rev-vdW-DF2 gives Zn2PtCl8 (P-3) a net magnetic moment of 0.00 μB per atom.
r2SCAN meta-GGA gives Li4Cr2O5 (C2/m) a density of 3.79 g/cm³, an energy above competing phases of 26 meV/atom and a cohesive energy of 4.78 eV/atom.
Quantum ESPRESSO (PBE) predicts that 20 µm of 2H-Al3GaN4, doped to 4e15 cm⁻³ has a breakdown voltage of 5660 V, a log10 of the tunnelling current at breakdown of -7.84 A/cm², a field at which electrons ionise 10⁴ times per cm of 5.21 MV/cm and a holes' ionisation threshold of 4.50 eV.
Our DFT code (PBEsol) gives TiN: the TiN(001) surface with 1 Al and 2 H added, structure f88e4f an energy from the start of -6.26 eV.
r2SCAN meta-GGA predicts that CoAcO3 (Pm-3m) (non-spin-polarized) has a shear modulus of 136 GPa and a Young's modulus of 335 GPa.
r2SCAN meta-GGA predicts that Mg3InP3 (P21/c) has a calculated band gap of 2.08 eV.
r²SCAN+U ΔSCF, scaled to measurement predicts that RbKS (Pnma) has an estimated energy of Eu²⁺'s lowest 4f-5d absorption of 2.64 eV.
r2SCAN meta-GGA gives ZnSb2O6 (P-31m) a density of 6.43 g/cm³, an energy above competing phases of 79 meV/atom and a cohesive energy of 4.15 eV/atom. As measured, ZnSb2O6 (ordonezite, P42/mnm) has a density of 6.64 g/cm³.